crystal; symmetry; method; remark; result
orthorhombic BaLu₂O₄ (barium lutetium oxide); No. 63; r2SCAN; -; K_0 133 GPa
orthorhombic CaU(PO₄)₂; No. 62; r2SCAN+U shifted to the HSE06 gap; -; "optical absorption edge at 1 μm⁻¹ (direct transitions only) 3.41 eV; theoretical absorption onset relative to the band gap 0.16 eV; optical absorption edge at 10 μm⁻¹ (direct transitions only) 6.28 eV; linear absorption coefficient (direct transitions, 589 nm) 0.00 per μm; theoretical maximum power conversion efficiency of a 0.5 μm thick solar cell from direct absorption 1.1 %"
CaTi(SO4)3; R3c; r2SCAN; -; "V_zz at the Ca nucleus 2.01 ×10²¹ V/m²; asymmetry parameter of the electric field gradient at Ca 0.00; Ca NQCC (absolute value) 1.98 MHz; max. NQR freq. (Ca) 0.425 MHz; V_zz at the Ti nucleus -0.94 ×10²¹ V/m²; asymmetry parameter of the electric field gradient at Ti 0.00"
cubic KEuHgSb (potassium europium mercury antimonide); No. 216; r2SCAN+rVV10; -; "magnitude of the spin contribution to the europium magnetic moment in the presence of SOC 6.89 Bohr magnetons; total spin moment M_spin with spin–orbit coupling (SOC) 6.97 μB per formula unit"
K2PtCl6-type (NH₄)₂ReBr₆; -; r2SCAN+rVV10; -; average spin moment m_s per Re site including the moments it induces 3 Bohr magnetons
BaTi2Nb2O6; P4/mmm; r2SCAN+U; -; "average QTAIM atomic volume of Ba 21.3 Å³; average QTAIM atomic volume of Ti 8.4 Å³; average QTAIM atomic volume of Nb 14.0 Å³; average QTAIM atomic volume of O 12.1 Å³"
tetragonal MnPt₆Sb (manganese platinum antimonide); No. 123; r2SCAN; -; K_0 218 GPa
orthorhombic CrNiP₂ (chromium nickel phosphide); No. 26; r2SCAN; -; K_0 143 GPa
BiClF2; Cmcm; r2SCAN shifted to the HSE06 gap with spin–orbit coupling; -; "refractive index in the long-wavelength limit 2.15; ε_∞ 4.60; n(589 nm) 2.24; optical birefringence (λ → ∞) 0.443; birefringence value (Δn) at λ = 589 nm 0.556; Abbe number V_d 15"
rhombohedral ordered In₀.₅Ga₀.₅CrO₃; No. 146; r2SCAN+U shifted to the HSE06 gap; -; "refractive index in the long-wavelength limit 2.09; ε_∞ 4.37; n(589 nm) 2.14; optical birefringence (λ → ∞) 0.017; birefringence value (Δn) at λ = 589 nm 0.015; Abbe number V_d 30"
tetragonal intermetallic ScMgNiRh; No. 99; r2SCAN; -; "plasma frequency 3.33 eV; rms electron group velocity at E_F 4.80 ×10⁵ m/s; resistivity–mean free path product (ρλ) 23.2 ×10⁻¹⁶ Ω m²; lowest plasma frequency ω_p 2.65 eV; highest plasma frequency ω_p in any direction 4.38 eV; resistivity–mean free path product along the best axis 13.7 ×10⁻¹⁶ Ω m²"
tetragonal intermetallic SrMg₁₁; No. 141; r2SCAN; -; "Im ε_inter at ħω = 0.5 eV 137; Im ε_inter at ħω = 0.75 eV 124; Im ε_inter at ħω = 1 eV 85; Im ε_inter at ħω = 1.25 eV 55; Im ε_inter at ħω = 1.5 eV 32; Im ε_inter at ħω = 2 eV 14"
trigonal ordered Hf₀.₅Zr₁.₅N; No. 164; r2SCAN; metallic, and in good metals electrons carry most of the heat; "B/G 1.99; longitudinal speed of sound 5.74 km s⁻¹; transverse wave speed c_T 3.15 km s⁻¹; v_m 3.51 km s⁻¹; T_Debye 414 K; amorphous limit of the lattice thermal conductivity 1.0 W/m·K"
orthorhombic Ca₂MgWN₄ (calcium magnesium tungsten nitride); No. 31; r2SCAN; -; "electron occupation of the 5d subshell per tungsten atom 3.5; barycentre of the filled part of the W 5d band referenced to the valence band edge E_v -3.25 eV; electron occupation of the 2p subshell per nitrogen atom 4.5; barycentre of the filled part of the N 2p band referenced to the valence band edge E_v -1.85 eV"
monoclinic BaCaVF₇ (barium calcium vanadium fluoride); No. 14; r2SCAN+U; -; "energy separation between the spin-up and spin-down valence band maxima 2.79 eV; energy of the other spin channel's band edge above the conduction band minimum 1.24 eV"
ScZrSn2; P2/c; r2SCAN; -; "Zr NQCC (absolute value) 5.28 MHz; max. NQR freq. (Zr) 1.50 MHz"
Ag2BiSbSe4; I-4m2; r2SCAN; -; "Ag 4d projected DOS at the Fermi level (states/eV per Ag atom) 0.039; Bi 6s projected DOS at the Fermi level (states/eV per Bi atom) 0.008; Bi 6p projected DOS at the Fermi level (states/eV per Bi atom) 0.11; Sb 5s projected DOS at the Fermi level (states/eV per Sb atom) 0.022; Sb 5p projected DOS at the Fermi level (states/eV per Sb atom) 0.086; Se 4p projected DOS at the Fermi level (states/eV per Se atom) 0.072"
Ti6NSe2; C2/m; r2SCAN; metallic, and in good metals electrons carry most of the heat; "B/G 1.99; longitudinal speed of sound 6.62 km s⁻¹; transverse wave speed c_T 3.63 km s⁻¹; v_m 4.05 km s⁻¹; T_Debye 493 K; amorphous limit of the lattice thermal conductivity 1.3 W/m·K"
trigonal BaHgCdBr₆ (barium mercury cadmium bromide); No. 149; r2SCAN+rVV10 shifted to the HSE06 gap; -; "refractive index in the long-wavelength limit 1.94; ε_∞ 3.74; n(589 nm) 2.00; optical birefringence (λ → ∞) 0.010; birefringence value (Δn) at λ = 589 nm 0.012; Abbe number V_d 20"
Mn(O2)F4; P-1; r2SCAN+rVV10; -; "d ln M/d ln V 0.01; bulk modulus 16.5 GPa"
hexagonal Ti₅Sb₃S; No. 193; r2SCAN; -; "Im ε_inter at ħω = 3 eV 13; Im ε_inter at ħω = 5 eV 10"
monoclinic K₂MoO₃(SeO₃); No. 14; r2SCAN shifted to the HSE06 gap; -; "optical absorption edge at 1 μm⁻¹ (direct transitions only) 4.84 eV; theoretical absorption onset relative to the band gap 0.06 eV; optical absorption edge at 10 μm⁻¹ (direct transitions only) 5.35 eV; linear absorption coefficient (direct transitions, 589 nm) 0.00 per μm; theoretical maximum power conversion efficiency of a 0.5 μm thick solar cell from direct absorption 0.0 %"
KHgF2; Pm; r2SCAN; -; average electron effective mass 1.20 m_0
rhombohedral Pt₃Se₄ (platinum selenide); No. 166; r2SCAN+rVV10; -; density of states at the Fermi energy 0.31 per eV per atom